Compound; Symmetry; Theory; Result
ordered AgIn0.5Ga0.5S2; I-4; Boltzmann equation in r²SCAN; "off-diagonal share of the lattice thermal conductivity at 300 K from r2SCAN Boltzmann transport 12.62 %; highest-to-lowest directional ratio of lattice thermal conductivity κl at 300 K obtained by solving the BTE with r2SCAN force constants 1.13; worst-direction phonon thermal conductivity kph at 300 K (Boltzmann transport, r2SCAN) 0.76 W/m·K; ⟨Γ/ω⟩ (phonon BTE, r2SCAN, 300 K) 3.55 %; lattice thermal conductivity (κxx + κyy + κzz)/3 at 300 K (r2SCAN, BTE) 0.83 W/m·K"
CaCrO4; I41/amd; Boltzmann equation in r²SCAN; "off-diagonal share of the lattice thermal conductivity at 300 K from r2SCAN Boltzmann transport 7.08 %; mean relative phonon linewidth at 300 K (r2SCAN) 2.9 %"
LaZrO2N; Pnma; Boltzmann equation in r²SCAN; "off-diagonal share of the lattice thermal conductivity at 300 K from r2SCAN Boltzmann transport 16.77 %; highest-to-lowest directional ratio of lattice thermal conductivity κl at 300 K obtained by solving the BTE with r2SCAN force constants 1.36; worst-direction phonon thermal conductivity kph at 300 K (Boltzmann transport, r2SCAN) 3.08 W/m·K; ⟨Γ/ω⟩ (phonon BTE, r2SCAN, 300 K) 3.58 %; lattice thermal conductivity (κxx + κyy + κzz)/3 at 300 K (r2SCAN, BTE) 3.58 W/m·K"
TlYS2; R-3m; Boltzmann equation in r²SCAN+rVV10; "off-diagonal share of the lattice thermal conductivity at 300 K from r2SCAN Boltzmann transport 3.59 %; highest-to-lowest directional ratio of lattice thermal conductivity κl at 300 K obtained by solving the BTE with r2SCAN force constants 1.88; worst-direction phonon thermal conductivity kph at 300 K (Boltzmann transport, r2SCAN) 1.54 W/m·K; ⟨Γ/ω⟩ (phonon BTE, r2SCAN, 300 K) 2.75 %; r²SCAN+rVV10 κl,avg at T = 300 K 2.45 W/m·K"